Calculated properties

crystal	space group	system	theory	remark	magnetic moment per atom [μ_B/atom]	experiment
PdPtCo2	P4/nmm, tetragonal	(100) face, film thickness 8.0 Å	HSE06	-	1.3	-
Sr2IrCo	R3m	-	TM	-	0.4	-
CrNa2KO4	I-42m, tetragonal	-	HISS	-	0.1	-
Cu3Au-type Pt3Cr	-	-	r2SCAN	-	0.8	saturation moment per atom = 0.545 μB (Cu3Au type, 0 K, ordered state)
PtCo4Ir	P-3m1, trigonal	(10-10) face, film thickness 6.8 Å	PBEsol	-	1.3	-
FeCN2	P6_3/mmc, hexagonal	(11-20) face, film thickness 7.6 Å	PBEsol	not the ground state	0.9	-
Ag3MnSe4	I-42m, tetragonal	(100) face, film thickness 8.8 Å	PBEsol	-	0.3	-
Ni3Co	P4/mmm, tetragonal	(110) face, film thickness 5.2 Å	r2SCAN	-	1.0	-
BiCoTlCl6	P312, trigonal	(11-20) face, film thickness 6.7 Å	r2SCAN+rVV10	-	0.3	-
FeCrNbTa	P4mm, tetragonal	(110) face, film thickness 4.3 Å	HISS	-	0.8	-
GaMnNi2	I4/mmm, tetragonal	-	WC	-	1.0	GaMnNi2 (Fm-3m): saturation moment per atom = 1.05 μB
CrNaRb2F6	Fm-3m, cubic	(110) face, film thickness 11.9 Å	HSE06	-	0.3	-
AlMnGe	Pnma, orthorhombic	(100) face, film thickness 9.3 Å	PBEsol	-	0.3	-
CsCo2S2	I4/mmm	(100) surface, 7.4 Å film	PBEsol	-	0.0	-
Ga2Mn2Si	P-3m1, trigonal	(0001) face, film thickness 14.9 Å	HSE06	-	1.4	-
fergusonite TaGdO4	C2/c, monoclinic	(110) face, film thickness 9.6 Å	PBEsol	-	1.2	-